Calculations on the point defect W_i in 4H-SiC (space group P63mc) (4H polytype, charge +1, spin 1/2, about C3v symmetry, nucleus: Si with 4 C at 1.77 to 2.05 Å and 1 W at 2.21 Å, 2.21 Å from the atom with the most spin, mean of 3 alike) with HSE06 hybrid DFT yield a ∫(ρ↑ − ρ↓) dV over the atom's Voronoi cell of 0.020 electrons, a s-orbital spin population in the atom's PAW sphere of -0.001 electrons, a local p-channel spin population (PAW-sphere projection) of 0.003 electrons and a Nd↑ − Nd↓ in the atom's PAW sphere of 0.004 electrons.